1. [Hf(HPO4)(OH)(H2O)4]⁺ in aqueous solution, pentagonal bipyramidal, singlet, ligand bound by 2 phosphoryl O, protonated at phosphoryl O; ligand, in any protonation state: phosphate: ωB97M-V/SMD//B3LYP-D4 with 12 explicit outer waters total charge on the outer waters from IAO population analysis 0.51 e